DFT results

NbCl<sub>5</sub> surface species on a NbSi<sub>2</sub>(10-12) slab with silicon termination; detailed balance with unit sticking on r2SCAN+rVV10//rev-vdW-DF2 (remark: the same calculation in rev-vdW-DF2 missed its lab check on binding energies); log10 of the desorption rate constant in s⁻¹ (200 °C) -9.0; log10 of the desorption rate constant in s⁻¹ (300 °C) -4.3; log10 of the desorption rate constant in s⁻¹ (400 °C) -1.0
Al<sub>2</sub>Sc (Fd-3m, No. 227), missing Sc atom (v<sub>Sc</sub>); r2SCAN + dilute-defect thermodynamics (remark: not checked against measurements); effective formation energy at low temperature (stoichiometric crystal) 2.00 eV
gaseous (SiF3)2O, name: hexafluorodisiloxane; binary-encounter-Bethe (BEB) theory on Hartree-Fock orbitals with an ωB97M-V threshold; peak total electron-impact ionization cross section 10.2 Å²
an isolated pair of neutral Mg and Tc atoms, lowest electronic state found, head-on collision, by centre-of-mass energy; scalar-relativistic MP2 (remark: not checked against measurements; less sure, as one determinant describes the pair poorly); distance of closest approach (at 100 eV) 0.987 Å; distance of closest approach (at 300 eV) 0.728 Å
the aqueous reaction CH3C(O)OOH + Si(OH)3(AsH2) → CH3COOH + Si(OH)3(OAsH2), undissociated molecules at 1 mol/L in pure water, no explicit solvent; LC-ωPBE-D3(BJ)/SMD//B3LYP-D4 (remark: checked against only a few measurements); Gibbs energy of reaction at 25 °C -394.2 kJ/mol
elementary step CH<sub>3</sub>CH<sub>2</sub>CH<sub>2</sub>CH<sub>2</sub>* + * → CH<sub>3</sub>CH<sub>2</sub>CHCH<sub>2</sub>* + H* on Rh(211); rev-vdW-DF2; C-H distance in the transition state (breaking bond) 1.41 Å; magnitude of the transition state's imaginary frequency (rigid slab) 595 cm-1; net Bader charge on the adsorbate in the transition state -0.07 e; zero-point correction to the forward barrier -0.11 eV
bare Mo(110), C atom (in C4H10AlO; bonded to 3 H and Al) of reacted AlMe2(OiPr) (split into C4H10AlO (on Mo) and CH3 (on Mo)), coverage 0.89 per nm²; PBEsol ΔSCF on r2SCAN+rVV10 geometries (remark: not checked against measurements; other products may be lower; the hole is probably overscreened in this small cell; a charge-transfer final state, so the main line may lie higher); core-level C 1s binding-energy shift (relative to C bonded to 3 H and Al in gaseous AlMe2(OiPr), after adding the adsorbate-free surface's work function) -1.13 eV
the gas-phase dissociation 1-C4F8⁻ → CF3CFCFCF2⁻ + F, parent molecule: octafluoro-1-butene; ωB97M-V//ωB97X-D3(BJ) (remark: not checked against measurements); dissociation energy at 0 K 2.84 eV
Al<sub>2</sub>O<sub>3</sub>/cation-terminated In<sub>0.5</sub>Ga<sub>0.5</sub>As(001), Ga atom (bonded to 3 As at 2.39 to 2.42 Å; 3.1 Å from the defect's centre; 6.1 Å into the In0.5Ga0.5As from the interface) at an As vacancy (charge +1; 7.9 Å into the In0.5Ga0.5As from the interface) in a stack; PBEsol ΔSCF on HSE06 geometries (remark: atoms' shifts narrowly missed their lab check; one small model of the interface; the alloy is an ordered stand-in); core-level Ga 2p binding-energy shift (relative to the same atom without the defect) 0.55 eV; initial-state part of the Ga 2p shift (relative to the same atom without the defect) 0.62 eV; final-state (screening) part of the Ga 2p shift (relative to the same atom without the defect) -0.07 eV
NMe3 adsorbed on fluorinated monoclinic HfO2(-111), with 18.3 F per nm², not dissociated, surface concentration 0.76E14 cm-2; r2SCAN+rVV10 (remark: the surface is metastable, as it has a lower form; a bond of the surface opens); shortest bond from adsorbate N to surface Hf 2.44 Å; largest change in C-N bond length on adsorption 0.042 Å; largest change in C-H bond length on adsorption -0.013 Å
NbF<sub>5</sub>⁺ + PH<sub>3</sub> + 2e⁻ channel in electron ionization of gas-phase NbF<sub>5</sub>(PH<sub>3</sub>); ωB97M-V//ωB97X-D3(BJ) (remark: not checked against measurements); thermochemical threshold energy at 0 K 13.68 eV
gaseous OiPr, name: isopropoxyl radical; ωB97X-D3(BJ); least positive Hirshfeld charge on one CH3 group 0.02 e; most positive Hirshfeld charge on one CH3 group 0.06 e; Hirshfeld charge on the CH group 0.05 e; Hirshfeld charge on the O atom -0.13 e; lowest Hirshfeld spin population on one CH3 group 0.01; highest Hirshfeld spin population on one CH3 group 0.10